Calculated properties

PET-MAD-S 1.6 (machine-learned potential) run on BaWO4 in I41/amd finished: cell volume per atom = 19 A^3/atom